First-principles data

## ordered InTe0.5S0.5 (R-3m)
PET-OMat-S (machine-learned potential) results
remark: without LO-TO splitting
highest phonon wavenumber at q = 0 (without LO–TO splitting): 118 cm-1

## SrPd2As2 (I4/mmm), at 8 GPa
PET-MAD-S 1.6 (machine-learned potential) results
volume: 18.3 Å³ per atom